Relaxed structures from a DFT study of an Al vacancy near the interface of pseudomorphic Al0.5Ga0.5N on GaN(0001)

They can include metastable forms and reference structures, such as a clean host or a free molecule. Learned potentials proposed many of the starting structures, and made any amorphous part.

A periodic cell (Al79Ga240N320, charge -2, net moment 1 μB), relaxed in HSE06:
639
Lattice="12.7344 11.0283 0 -12.7344 11.0283 0 0 0 25.6158" pbc="T T T"
N 0.001 1.839 0.719
N -4.779 4.594 0.682
N -1.592 4.597 0.725
N 1.589 4.595 0.673
N 4.776 4.597 0.715
N -6.37 7.35 0.68
N -3.183 7.354 0.725
N -0.004 7.352 0.679
N 3.185 7.355 0.722
N 6.364 7.352 0.678
N -11.142 10.111 0.719
N -7.962 10.109 0.673
N -4.774 10.11 0.722
N -1.595 10.109 0.68
N 1.593 10.111 0.725
N 4.772 10.109 0.681
N 7.96 10.11 0.726
N 11.139 10.108 0.682
N -9.554 12.865 0.669
N -6.367 12.867 0.715
N -3.186 12.865 0.678
N 0.001 12.867 0.726
N 3.18 12.865 0.683
N 6.368 12.867 0.728
N 9.547 12.865 0.682
N -4.778 15.623 0.677
N -1.59 15.624 0.725
N 1.589 15.621 0.682
N 4.776 15.624 0.727
N -3.183 18.382 0.725
N -0.003 18.378 0.681
N 3.184 18.38 0.725
Ga -3.189 3.674 1.333
Ga 0.006 3.679 1.34
Ga 3.178 3.673 1.323
Ga -4.781 6.431 1.333
Ga -1.588 6.437 1.345
Ga 1.586 6.429 1.328
Ga 4.779 6.434 1.341
Ga -9.547 9.195 1.34
Ga -6.374 9.189 1.328
Ga -3.18 9.194 1.345
Ga -0.006 9.187 1.333
Ga 3.187 9.193 1.346
Ga 6.361 9.187 1.333
Ga 9.555 9.193 1.347
Ga -7.966 11.946 1.323
Ga -1.599 11.945 1.333
Ga 1.595 11.95 1.348
Ga 4.769 11.944 1.335
Ga 7.963 11.95 1.348
Ga 11.138 11.945 1.33
Ga -11.137 11.951 1.339
Ga -4.773 11.951 1.341
Ga -6.365 14.707 1.338
Ga -3.19 14.701 1.331
Ga 0.003 14.707 1.348
Ga 3.178 14.701 1.335
Ga 6.371 14.707 1.349
Ga -4.782 17.458 1.331
Ga -1.588 17.464 1.347
Ga 1.586 17.459 1.333
Ga 4.78 17.465 1.347
Ga -0.005 20.217 1.33
N -3.187 3.675 3.294
N 0.001 3.678 3.296
N 3.181 3.676 3.284
N -4.778 6.432 3.294
N -1.591 6.435 3.3
N 1.589 6.433 3.289
N 4.777 6.435 3.296
N -9.55 9.192 3.297
N -6.37 9.189 3.289
N -3.182 9.192 3.3
N -0.003 9.19 3.293
N 3.185 9.192 3.301
N 6.364 9.19 3.294
N 9.552 9.191 3.302
N -11.141 11.949 3.294
N -7.962 11.947 3.284
N -4.774 11.949 3.296
N -1.594 11.946 3.293
N 1.593 11.949 3.304
N 4.773 11.946 3.296
N 7.96 11.948 3.304
N 11.14 11.947 3.292
N -6.366 14.706 3.294
N -3.186 14.704 3.291
N 0.001 14.705 3.303
N 3.181 14.703 3.296
N 6.368 14.705 3.304
N -4.778 17.461 3.291
N -1.591 17.463 3.302
N 1.589 17.46 3.294
N 4.777 17.462 3.301
N -0.002 20.218 3.292
Ga 0 1.838 3.927
Ga -4.775 4.597 3.936
Ga -1.593 4.595 3.928
Ga 1.593 4.596 3.929
Ga 4.773 4.594 3.925
Ga -6.367 7.354 3.933
Ga -3.185 7.353 3.932
Ga 0.001 7.353 3.933
Ga 3.182 7.351 3.928
Ga 6.367 7.352 3.933
Ga -11.143 10.111 3.928
Ga -7.959 10.112 3.929
Ga -4.778 10.11 3.928
Ga -1.592 10.11 3.935
Ga 1.59 10.108 3.933
Ga 4.775 10.109 3.936
Ga 7.957 10.108 3.933
Ga 11.143 10.11 3.933
Ga -9.55 12.868 3.928
Ga -6.37 12.866 3.925
Ga -3.185 12.867 3.933
Ga -0.002 12.866 3.933
Ga 3.184 12.867 3.937
Ga 6.366 12.866 3.933
Ga 9.552 12.867 3.934
Ga -4.776 15.624 3.931
Ga -1.594 15.623 3.932
Ga 1.592 15.624 3.936
Ga 4.774 15.624 3.933
Ga -3.186 18.38 3.932
Ga 0 18.382 3.934
Ga 3.182 18.381 3.929
N 0 1.838 5.884
N -4.776 4.596 5.892
N -1.594 4.597 5.885
N 1.592 4.597 5.883
N 4.775 4.596 5.879
N -6.367 7.352 5.888
N -3.185 7.353 5.889
N -0.001 7.353 5.888
N 3.183 7.353 5.884
N 6.368 7.353 5.888
N -11.144 10.111 5.884
N -7.958 10.11 5.883
N -4.776 10.11 5.883
N -1.593 10.11 5.891
N 1.591 10.109 5.89
N 4.775 10.109 5.892
N 7.959 10.109 5.891
N 11.142 10.11 5.889
N -9.55 12.868 5.88
N -6.368 12.867 5.879
N -3.184 12.867 5.888
N -0.001 12.866 5.89
N 3.183 12.866 5.893
N 6.366 12.866 5.891
N 9.551 12.867 5.89
N -4.774 15.625 5.885
N -1.592 15.624 5.889
N 1.592 15.623 5.892
N 4.775 15.623 5.891
N -3.184 18.381 5.889
N 0 18.381 5.89
N 3.183 18.379 5.885
Ga -3.182 3.678 6.527
Ga 0 3.678 6.521
Ga 3.185 3.676 6.524
Ga -4.776 6.435 6.528
Ga -1.593 6.434 6.527
Ga 1.592 6.434 6.525
Ga 4.774 6.432 6.525
Ga -9.55 9.191 6.521
Ga -6.367 9.193 6.525
Ga -3.187 9.192 6.528
Ga -0.001 9.19 6.529
Ga 3.182 9.188 6.529
Ga 6.367 9.189 6.529
Ga 9.551 9.19 6.528
Ga -7.959 11.95 6.524
Ga -4.778 11.948 6.525
Ga -1.594 11.948 6.528
Ga 1.59 11.946 6.529
Ga 4.775 11.946 6.529
Ga 7.96 11.947 6.528
Ga 11.145 11.948 6.525
Ga -11.139 11.95 6.526
Ga -6.369 14.705 6.521
Ga -3.186 14.705 6.527
Ga -0.002 14.704 6.528
Ga 3.183 14.705 6.529
Ga 6.367 14.705 6.528
Ga -4.776 17.461 6.527
Ga -1.593 17.462 6.528
Ga 1.592 17.463 6.527
Ga 4.775 17.463 6.527
Ga 0.001 20.22 6.525
N -3.183 3.677 8.482
N -0.004 3.679 8.471
N 3.185 3.678 8.47
N -4.776 6.433 8.482
N -1.593 6.435 8.483
N 1.591 6.437 8.474
N 4.775 6.437 8.476
N -9.551 9.187 8.471
N -6.365 9.19 8.474
N -3.186 9.192 8.484
N -0.002 9.192 8.482
N 3.183 9.189 8.486
N 6.368 9.191 8.483
N 9.553 9.191 8.486
N -7.958 11.949 8.47
N -4.775 11.947 8.476
N -1.593 11.948 8.482
N 1.591 11.947 8.486
N 4.776 11.947 8.484
N 7.959 11.948 8.486
N 11.142 11.947 8.478
N -11.139 11.95 8.48
N -6.365 14.707 8.468
N -3.184 14.705 8.48
N -0.001 14.704 8.485
N 3.184 14.704 8.484
N 6.367 14.704 8.486
N -4.775 17.463 8.48
N -1.592 17.462 8.485
N 1.592 17.461 8.482
N 4.775 17.461 8.483
N 0 20.218 8.478
Ga 0.001 1.843 9.114
Ga -4.773 4.597 9.12
Ga -1.59 4.596 9.123
Ga 1.594 4.596 9.119
Ga 4.776 4.594 9.123
Ga 3.182 7.346 9.128
Ga 6.365 7.35 9.123
Ga -6.366 7.358 9.122
Ga -3.185 7.354 9.124
Ga 0.003 7.352 9.122
Ga -11.139 10.109 9.114
Ga -7.958 10.113 9.118
Ga -4.782 10.113 9.128
Ga -1.594 10.111 9.122
Ga 1.59 10.106 9.124
Ga 4.776 10.107 9.122
Ga 7.959 10.108 9.124
Ga 11.147 10.112 9.122
Ga -9.539 12.874 9.133
Ga -6.369 12.869 9.123
Ga -3.188 12.867 9.122
Ga -0.004 12.865 9.123
Ga 3.184 12.866 9.12
Ga 6.367 12.865 9.123
Ga 9.555 12.868 9.12
Ga -4.779 15.622 9.121
Ga -1.596 15.622 9.123
Ga 1.592 15.625 9.12
Ga 4.775 15.624 9.123
Ga -3.186 18.38 9.124
Ga 0.002 18.383 9.12
Ga 3.184 18.384 9.123
N 1.581 4.602 11.049
N -7.96 10.098 11.049
N -0.005 1.844 11.064
N -4.774 4.594 11.074
N -1.598 4.597 11.079
N 4.785 4.599 11.056
N 3.18 7.348 11.081
N -6.365 7.351 11.072
N -3.189 7.353 11.081
N -0.001 7.358 11.072
N 6.371 7.356 11.072
N -11.141 10.103 11.064
N -4.783 10.111 11.081
N -1.593 10.113 11.075
N 1.589 10.107 11.081
N 4.778 10.109 11.076
N 7.959 10.109 11.081
N 11.15 10.114 11.077
N -9.536 12.876 11.076
N -6.362 12.876 11.056
N -3.181 12.869 11.072
N -0.002 12.865 11.08
N 3.186 12.866 11.075
N 6.365 12.863 11.081
N 9.555 12.868 11.074
N -4.769 15.629 11.072
N -1.593 15.623 11.08
N 1.594 15.623 11.075
N 4.773 15.619 11.081
N -3.184 18.382 11.081
N 0.004 18.382 11.075
N 3.181 18.375 11.079
Ga -3.183 3.677 11.722
Ga 0.012 3.684 11.708
Ga -4.78 6.433 11.722
Ga -1.59 6.438 11.71
Ga 1.589 6.42 11.735
Ga 4.776 6.419 11.725
Ga -9.539 9.199 11.708
Ga -6.382 9.197 11.734
Ga -3.191 9.197 11.713
Ga -0.007 9.189 11.722
Ga 3.184 9.182 11.713
Ga 6.366 9.185 11.723
Ga 9.558 9.194 11.712
Ga -1.6 11.949 11.722
Ga 1.592 11.946 11.71
Ga 4.773 11.942 11.72
Ga 7.964 11.949 11.709
Ga -11.114 11.965 11.665
Ga -4.789 11.957 11.725
Ga 11.151 11.953 11.724
Ga -6.374 14.702 11.714
Ga -3.191 14.703 11.721
Ga 0 14.705 11.71
Ga 3.181 14.702 11.72
Ga 6.37 14.705 11.71
Ga -4.78 17.459 11.722
Ga -1.589 17.463 11.709
Ga 1.592 17.461 11.722
Ga 4.78 17.464 11.709
Ga 0.009 20.222 11.724
Ga 3.185 3.686 11.781
Ga -7.952 11.946 11.781
N 3.135 3.918 13.62
N -11.385 11.807 13.567
N -7.777 11.786 13.62
N -3.214 3.658 13.688
N 0.02 3.712 13.662
N -4.799 6.397 13.687
N -1.571 6.461 13.664
N 1.523 6.474 13.691
N 4.832 6.494 13.665
N -6.37 9.112 13.691
N -9.51 9.189 13.662
N -3.153 9.21 13.665
N -0.041 9.194 13.688
N 3.214 9.216 13.664
N 6.348 9.188 13.688
N 9.587 9.211 13.665
N -1.61 11.939 13.688
N 4.745 11.931 13.687
N 11.096 11.934 13.69
N -4.699 11.969 13.665
N 1.626 11.967 13.663
N 7.987 11.969 13.663
N -6.33 14.728 13.659
N -3.208 14.693 13.687
N 0.033 14.723 13.664
N 3.153 14.683 13.687
N 6.398 14.717 13.664
N 1.564 17.437 13.689
N -4.797 17.451 13.688
N -1.56 17.476 13.663
N 4.809 17.463 13.664
N -0.033 20.182 13.69
Ga -0.028 1.889 14.317
Al -4.773 4.587 14.271
Ga -1.589 4.609 14.284
Al 1.608 4.622 14.264
Ga 4.745 4.58 14.269
Al -6.359 7.329 14.274
Ga 3.187 7.34 14.271
Ga -3.189 7.36 14.281
Al -0.017 7.375 14.273
Al 6.372 7.361 14.27
Ga -11.114 10.06 14.317
Al -7.931 10.112 14.264
Ga -4.789 10.122 14.271
Al -1.602 10.12 14.268
Ga 1.593 10.109 14.28
Al 4.775 10.106 14.267
Ga 7.968 10.115 14.282
Al 11.15 10.112 14.271
Ga -6.399 12.851 14.269
Al -3.178 12.87 14.27
Ga 0.007 12.868 14.282
Al 3.183 12.863 14.268
Ga 6.368 12.865 14.282
Al 9.544 12.868 14.271
Al -4.789 15.619 14.266
Ga -1.592 15.623 14.282
Al 1.591 15.621 14.269
Ga 4.778 15.618 14.283
Ga -3.179 18.382 14.282
Al -0.002 18.37 14.271
Ga 3.195 18.376 14.284
N -4.809 4.571 16.169
N -1.569 4.616 16.246
N 1.541 4.596 16.17
N 4.81 4.622 16.241
N -6.397 7.318 16.173
N -0.044 7.346 16.172
N 6.341 7.342 16.169
N -3.16 7.37 16.243
N 3.21 7.373 16.238
N -7.986 10.067 16.17
N -4.748 10.125 16.239
N -1.628 10.097 16.167
N 1.619 10.129 16.241
N 4.743 10.092 16.166
N 7.99 10.129 16.243
N 11.111 10.09 16.169
N 3.151 12.847 16.166
N 9.512 12.848 16.169
N -6.329 12.886 16.241
N -3.209 12.851 16.169
N 0.032 12.884 16.243
N 6.394 12.881 16.242
N -4.805 15.608 16.166
N -1.562 15.639 16.242
N 1.56 15.602 16.167
N 4.803 15.634 16.243
N -3.152 18.398 16.242
N -0.034 18.355 16.168
N 3.212 18.389 16.245
N 0.013 1.86 16.257
N -11.118 10.11 16.256
N -9.606 12.836 16.458
Ga 3.171 3.642 16.759
Ga -3.19 3.671 16.81
Al 0.013 3.687 16.81
Ga -4.785 6.425 16.81
Al -1.59 6.44 16.805
Ga 1.58 6.427 16.802
Al 4.779 6.428 16.793
Al -9.536 9.197 16.81
Ga -6.38 9.186 16.803
Al -3.186 9.198 16.799
Ga -0.014 9.19 16.808
Al 3.187 9.189 16.799
Ga 6.359 9.185 16.807
Al 9.557 9.193 16.804
Ga -1.604 11.946 16.808
Al 1.596 11.949 16.803
Ga 4.765 11.94 16.808
Ga 11.131 11.943 16.814
Al -11.13 11.955 16.828
Ga -7.996 11.955 16.76
Al -4.781 11.955 16.793
Al 7.963 11.951 16.806
Al -6.376 14.701 16.791
Ga -3.199 14.7 16.805
Al 0.004 14.707 16.804
Ga 3.173 14.697 16.808
Al 6.372 14.705 16.805
Ga -4.787 17.454 16.805
Al -1.588 17.462 16.804
Ga 1.584 17.456 16.809
Al 4.781 17.462 16.806
Ga -0.009 20.209 16.814
N 0.028 3.697 18.709
N -1.562 6.455 18.703
N 4.811 6.464 18.696
N -9.52 9.204 18.709
N -3.149 9.209 18.699
N 3.216 9.214 18.698
N 9.581 9.208 18.701
N -11.167 11.933 18.743
N -4.733 11.965 18.697
N 1.626 11.968 18.7
N 7.987 11.967 18.702
N -6.333 14.726 18.698
N 0.033 14.723 18.701
N 6.399 14.722 18.702
N -1.561 17.476 18.701
N 4.808 17.476 18.703
N -3.219 3.656 18.772
N 3.148 3.7 18.783
N -4.806 6.41 18.772
N 1.553 6.428 18.77
N -6.393 9.16 18.771
N -0.034 9.178 18.771
N 6.335 9.177 18.77
N -7.958 11.906 18.784
N -1.621 11.931 18.771
N 4.741 11.93 18.77
N 11.093 11.925 18.775
N -3.215 14.687 18.77
N 3.15 14.684 18.77
N -4.807 17.445 18.769
N 1.558 17.439 18.771
N -0.044 20.186 18.775
Al -9.559 12.862 19.218
Ga -0.006 1.841 19.346
Al -4.781 4.59 19.336
Ga -1.583 4.601 19.336
Al 1.591 4.598 19.331
Ga 4.774 4.601 19.321
Al -6.372 7.347 19.334
Al 6.359 7.349 19.33
Ga -3.178 7.359 19.334
Al -0.008 7.353 19.333
Ga 3.191 7.355 19.327
Ga -11.144 10.103 19.346
Al -7.958 10.108 19.331
Ga -4.771 10.116 19.328
Al -1.601 10.108 19.333
Ga 1.599 10.113 19.333
Al 4.767 10.105 19.333
Ga 7.965 10.114 19.335
Al 11.134 10.104 19.336
Ga -6.365 12.865 19.322
Al -3.192 12.862 19.33
Ga 0.007 12.87 19.335
Al 3.176 12.862 19.335
Ga 6.372 12.87 19.337
Al 9.539 12.862 19.337
Al -4.788 15.617 19.329
Ga -1.588 15.625 19.334
Al 1.584 15.619 19.335
Ga 4.782 15.627 19.337
Ga -3.179 18.383 19.334
Al -0.01 18.371 19.336
Ga 3.191 18.386 19.336
N -4.814 4.573 21.231
N 1.546 4.581 21.232
N -6.403 7.327 21.231
N -0.039 7.336 21.23
N 6.332 7.335 21.227
N -7.995 10.078 21.233
N -1.629 10.09 21.229
N 4.739 10.09 21.229
N 11.104 10.088 21.232
N -9.59 12.845 21.181
N -3.218 12.846 21.228
N 3.147 12.845 21.23
N 9.51 12.846 21.233
N -4.809 15.605 21.227
N 1.556 15.6 21.23
N -0.038 18.355 21.232
N 0.017 1.859 21.311
N -1.568 4.616 21.301
N 4.809 4.617 21.297
N -3.156 7.371 21.299
N 3.213 7.372 21.296
N -11.116 10.114 21.311
N -4.746 10.126 21.297
N 1.621 10.128 21.299
N 7.988 10.127 21.3
N -6.332 12.887 21.298
N 0.03 12.884 21.299
N 6.395 12.883 21.301
N -1.562 15.639 21.299
N 4.804 15.638 21.301
N -3.154 18.398 21.299
N 3.212 18.391 21.302
Ga 3.172 3.659 21.827
Ga -7.981 11.948 21.827
Al -11.132 11.954 21.837
Ga -3.195 3.67 21.864
Al 0.002 3.682 21.864
Ga -4.787 6.427 21.863
Al -1.589 6.438 21.864
Ga 1.581 6.427 21.858
Al 4.779 6.434 21.859
Al -9.546 9.19 21.864
Ga -6.379 9.185 21.859
Al -3.182 9.195 21.863
Ga -0.012 9.185 21.861
Al 3.187 9.192 21.863
Ga 6.356 9.183 21.862
Al 9.554 9.192 21.865
Ga -1.605 11.942 21.861
Al 1.595 11.95 21.865
Ga 4.763 11.94 21.864
Al 7.962 11.95 21.867
Ga 11.13 11.941 21.866
Al -4.775 11.952 21.859
Al -6.365 14.707 21.856
Ga -3.197 14.698 21.86
Al 0.003 14.706 21.865
Ga 3.172 14.698 21.865
Al 6.371 14.706 21.867
Ga -4.788 17.455 21.859
Al -1.589 17.462 21.865
Ga 1.58 17.454 21.864
Al 4.78 17.463 21.865
Ga -0.012 20.21 21.866
N -11.108 11.968 23.747
N -3.22 3.656 23.826
N 0.031 3.699 23.762
N 3.148 3.655 23.806
N -4.81 6.413 23.825
N 1.557 6.417 23.822
N -1.558 6.455 23.762
N 4.809 6.456 23.758
N -9.517 9.207 23.762
N -6.4 9.169 23.823
N -3.149 9.211 23.761
N -0.035 9.172 23.823
N 3.218 9.213 23.761
N 6.332 9.172 23.824
N 9.583 9.21 23.763
N -7.996 11.928 23.806
N -1.626 11.928 23.823
N 4.74 11.928 23.825
N 11.105 11.926 23.827
N -4.74 11.967 23.759
N 1.626 11.968 23.762
N 7.992 11.967 23.764
N -6.332 14.726 23.757
N -3.218 14.685 23.822
N 0.034 14.724 23.762
N 3.148 14.684 23.826
N 6.401 14.724 23.764
N -4.811 17.443 23.822
N 1.556 17.44 23.826
N -1.558 17.481 23.763
N 4.81 17.48 23.763
N -0.038 20.197 23.827
Ga 0.008 1.84 24.378
Al -4.78 4.593 24.398
Ga -1.587 4.599 24.387
Al 1.59 4.592 24.385
Ga 4.776 4.596 24.373
Al 6.362 7.35 24.394
Al -6.372 7.351 24.395
Ga -3.179 7.356 24.387
Al -0.004 7.351 24.395
Ga 3.188 7.355 24.384
Ga -11.138 10.116 24.378
Al -7.963 10.111 24.385
Ga -4.772 10.113 24.384
Al -1.597 10.108 24.396
Ga 1.596 10.112 24.387
Al 4.77 10.107 24.397
Ga 7.962 10.112 24.389
Al 11.137 10.107 24.398
Al -9.554 12.865 24.38
Ga -6.367 12.868 24.373
Al -3.19 12.864 24.394
Ga 0.004 12.869 24.388
Al 3.179 12.864 24.398
Ga 6.371 12.869 24.39
Al 9.546 12.864 24.398
Al -4.782 15.621 24.392
Ga -1.589 15.626 24.387
Al 1.587 15.621 24.398
Ga 4.779 15.626 24.39
Ga -3.181 18.383 24.387
Al -0.005 18.378 24.397
Ga 3.188 18.383 24.388
